formula	symmetry	functional	result
SrSnTe₂	R3̄m	r2SCAN+rVV10	atomic volume 34.9 Å3/atom
MgIr₂O₄	Fd3̄m	r2SCAN	modulus of elasticity in shear 46 GPa; Young's modulus 128 GPa
K₇Ba₈InNb₈S₃₂	P1	HSEsol	ΔH_f -1.55 eV per atom
K6SrSi4O12	C2/m	r2SCAN	ΔH_f -2.66 eV per atom